Calculated properties

| Formula | System | Functional | Remark | Result |
|---|---|---|---|---|
| disordered RuO2 layer on Ru(0001), with 3.8 OH per nm² (a model of ruthenium's native oxide) | reaction [C5H7O2]* + Ru(tmm)(CO)3 → [C5H7O2]Ru(tmm)(CO)2* + CO (Ru(tmm)(CO)3 = tricarbonyl(trimethylenemethane)ruthenium) at a full inhibitor layer of acetylacetone (enol) (bound by Hacac + OH* → C5H7O2* + H2O; 2.5 per nm²), 1.57 nm² cell | optB88-vdW//r2SCAN+rVV10 | not checked against measurements; its electronic state is in doubt; one patch of a glass that a learned potential made | transition-state energy relative to the separated reactants 0.36 eV; activation barrier relative to the adsorbed state 1.53 eV; reaction energy before product desorption, relative to the separated reactants -0.04 eV; net reaction energy with reactants and products at infinite separation 0.39 eV |
| amorphous HfO2 with 6.7×10¹⁴ OH/cm² | tetrakis(dimethylamido)hafnium adsorbed on a full inhibitor layer of acetic acid (bound by AcOH + OH* → C2H3O2* + H2O; 6.7 per nm²), less one molecule per cell,, 1.19 nm² surface unit cell | optB88-vdW//r2SCAN+rVV10 | not checked against measurements; one patch of a glass that a learned potential made | molecular adsorption energy (negative if bound) -1.27 eV |
| clean W(110) surface | tetrakis(dimethylamido)hafnium adsorbed on a full inhibitor layer of 1-hexene (bound by BuCHCH2 → C6H11* + ½ H2; 3.4 per nm²), 1.48 nm² surface unit cell | r2SCAN+rVV10 | not checked against measurements | molecular adsorption energy (negative if bound) -0.88 eV |
| clean Co(0001) surface | bis(cyclopentadienyl)dimethylhafnium adsorbed, 0.84 nm² surface unit cell | rev-vdW-DF2//r2SCAN+rVV10 | this method missed its lab check on desorption | molecular adsorption energy (negative if bound) -1.01 eV |
| native cobalt oxide, modelled as wurtzite CoO(0001) with 5.7 bridging OH/nm² | reaction HfCl4 → HfCl3* + Cl* at a full inhibitor layer of butylphosphonic acid (bound by BuPO3H2 → PC4H10O3* + H*; 2.8 per nm²), 1.40 nm² supercell, gas pressure 10 Pa | transition-state theory on rev-vdW-DF2//r2SCAN+rVV10 | not checked against measurements; a higher saddle may lie on the way; from a constrained structure, not a true saddle; this method nearly closes the oxide's gap; with estimated vibrations | log10(k/s⁻¹) from the adsorbed state at 250 °C 7.8 |
| hydroxylated monoclinic ZrO2(-111), with 4.5 bridging OH per nm², carrying the product of Ru(chd)(CO)3 → Ru(chd)(CO)2* + CO | H2 adsorbed, 1.33 nm² surface unit cell | HSE06-D3(BJ)//r2SCAN+rVV10 | not checked against measurements | molecular adsorption energy (negative if bound) -0.15 eV |
| a-Al2O3 (7.2 OH/nm²) bearing O-Co(C5H5)* formed by O-H* + Cp2Co → O-Co(C5H5)* + CpH | reaction Co(C5H5)* + H2 → CoH* + CpH, 1.11 nm² surface unit cell | r2SCAN+rVV10 | one patch of a glass that a learned potential made; the precursor's own reaction is doubtful; the reference surface isn't in its lowest form; the reference surface relaxed to a lower form; the slab has a lower form; the surface rearranged as it relaxed | zero-point correction to the TS energy referenced to the separated reactants 0.15 eV |
| clean Cu(111) surface | reaction AlEt3 → AlEt2* + Et* (AlEt3 = triethylaluminium) at a full inhibitor layer of butanethiol (bound by BuSH → C4H9S* + ½ H2; 6.1 per nm²), 1.48 nm² supercell, gas pressure 10 Pa | transition-state theory on r2SCAN+rVV10 | not checked against measurements; a higher saddle may lie on the way; a surface atom is drawn up, over an unknown barrier; an inhibitor lifts off the surface, over an unknown barrier; from a constrained structure, not a true saddle; includes a rearrangement of the surface; the inhibitors move aside, over an unknown barrier; the top may be a constrained point on the way into the layer; with estimated vibrations | log10 of the pre-exponential factor for the reaction from the adsorbed state in s⁻¹ at 250 °C 12.5; log10(k/s⁻¹) from the adsorbed state at 250 °C -13.4 |
| bare TaN(100) (cubic, distorted) | reaction Ru(dmbd)(CO)3 → Ru(dmbd)(CO)2* + CO* (Ru(dmbd)(CO)3 = tricarbonyl(2,3-dimethylbutadiene)ruthenium), 1.54 nm² supercell, gas pressure 10 Pa | transition-state theory on rev-vdW-DF2//r2SCAN+rVV10 | this method missed its lab check on sticking probabilities; a lower path may exist; a structure isn't fully relaxed; an unconfirmed saddle; includes a rearrangement of the surface; its electronic state is in doubt; the adsorbed molecule has a nearly broken bond; the ideal slab's distortion is peculiar to this cell; with estimated vibrations | log10(k/s⁻¹) from the adsorbed state at 250 °C 7.8 |
| clean Ir(111) surface | tricarbonyl(trimethylenemethane)ruthenium adsorbed on a full inhibitor layer of (dimethylamino)trimethylsilane (bound by SiMe3(NMe2) → SiC5H14N* + ½ H2; 1.9 per nm²), 1.59 nm² surface unit cell | transition-state theory on rev-vdW-DF2//r2SCAN+rVV10 | not checked against measurements; it binds more strongly between the inhibitors; rates may be too high at low temperature; with estimated vibrations | log10(k_des/s⁻¹) for molecular desorption at 150 °C 12.6 |
| pristine (110) surface of NiAl | reaction Ru(tmm)(CO)3 → Ru(tmm)(CO)2* + CO* (Ru(tmm)(CO)3 = tricarbonyl(trimethylenemethane)ruthenium), 0.92 nm² surface unit cell | optB88-vdW//r2SCAN+rVV10 | r2SCAN+rVV10 missed its lab check on barriers; a higher saddle may lie on the way; a lower path may exist | transition-state energy relative to the separated reactants -0.39 eV |
| clean Ru(0001) surface | reaction Ru(tmm)(CO)3 → Ru(tmm)(CO)2* + CO* (Ru(tmm)(CO)3 = tricarbonyl(trimethylenemethane)ruthenium) at a full inhibitor layer of CF3C2H4SH (bound by CF3C2H4SH → C3H4SF3* + ½ H2; 5.7 per nm²), 1.57 nm² surface unit cell | rev-vdW-DF2//r2SCAN+rVV10 | not checked against measurements; from a constrained structure, not a true saddle; the inhibitors move aside, over an unknown barrier | transition-state energy relative to the separated reactants 5.90 eV; activation barrier relative to the adsorbed state 6.13 eV; ΔETS = ETS(with inhibitor) − ETS(without inhibitor), best site on each surface 9.24 eV |
| pristine (100) surface of TiN | reaction [C5H7O2]* + RuCpEt(CO)2 → [C5H7O2]Ru(C5H5)Et(CO)* + CO (RuCpEt(CO)2 = dicarbonyl(cyclopentadienyl)(ethyl)ruthenium) at a full inhibitor layer of acetylacetone (enol) (bound by Hacac → C5H7O2* + ½ H2; 3.4 per nm²), less one molecule per cell,, 1.78 nm² supercell, gas pressure 10 Pa | transition-state theory on optB88-vdW//r2SCAN+rVV10 | not checked against measurements; from a constrained structure, not a true saddle; its electronic state is in doubt; other bonds change too; the final products' energy is unknown; with estimated vibrations | log₁₀ of the net reaction rate per surface site (s⁻¹) at 150 °C, side reactions ignored -32.5; log₁₀ of the net reaction rate per surface site (s⁻¹) at 250 °C, side reactions ignored -26.7; log₁₀ of the net reaction rate per surface site (s⁻¹) at 350 °C, side reactions ignored -22.7 |
| clean Mo(110) surface | Mo(CO)6 adsorbed on a full inhibitor layer of octylphosphonic acid (bound by OctPO3H2 → PC8H18O3* + ½ H2; 5.9 per nm²), 1.54 nm² surface unit cell | r2SCAN+rVV10 | not checked against measurements | molecular adsorption energy (negative if bound) -0.38 eV |
| F-terminated amorphous SiO2 (4.1 F nm⁻²) | reaction F* + MoOCl4 → MoOFCl4* (bound by one of its O in the place of that F), 1.45 nm² surface unit cell | ωB97M-V//r2SCAN+rVV10 | not checked against measurements; one patch of a glass that a learned potential made; the slab has a lower form | reaction energy before product desorption, relative to the separated reactants 0.52 eV |
| NH2/OH/NH-terminated amorphous Si2N2O (1.7, 3.4 and 3.4 groups/nm², respectively) | tetrakis(dimethylamido)hafnium adsorbed on a full inhibitor layer of (dimethylamino)trimethylsilane (bound by SiMe3(NMe2) + H* → SiC3H9* + C2H7N; 2.5 per nm²), 1.18 nm² surface unit cell | rev-vdW-DF2//r2SCAN+rVV10 | not checked against measurements; one patch of a glass that a learned potential made; the slab has a lower form | molecular adsorption energy (negative if bound) -0.54 eV |